First-principles data

- Ba2TaSnO6 (space group P4/mmm): r2SCAN density of states within about 0.2 eV of the Fermi level 0.060 states/eV per atom
- Fe (space group Fm-3m): PBE (remark: doubtful) density of states within about 0.2 eV of the Fermi level 1.608 states/eV per atom, mean Fermi velocity 3.766 10⁵ m/s
- KEuHfWO6 (space group F-43m): PBE+U (remark: doubtful) density of states within about 0.2 eV of the Fermi level 0.207 states/eV per atom, spin polarisation near the Fermi level 0.69 %
- LuCeSn6 (space group P4/mmm): PBE (remark: doubtful) density of states within about 0.2 eV of the Fermi level 1.074 states/eV per atom, largest spin moment on one atom 0.673 μB